Computed values

Task: estimate the transition-state theory on optB88-vdW//r²SCAN+rVV10 (no better than guessing on published processes) result for the initial uptake of MoCl5 after the inhibitor (dimethylamino)trimethylsilane (100 Pa; a layer with a one-molecule gap in each cell wherever it stays) on clean C54-type TiSi2(001) in comparison with amorphous SiO2 at a surface OH concentration of 4.1 per nm² (under 10 Pa of precursor) (remark: r2SCAN+rVV10 missed its lab check on sticking probabilities; first steps on ideal surfaces, not a film's selectivity; one patch of a glass that a learned potential made; the slab has a lower form; this approach missed its lab check on selectivity).
Answer: orders of magnitude in uptake-rate ratio, TiSi2(001) over SiO2, at 250 °C 5.6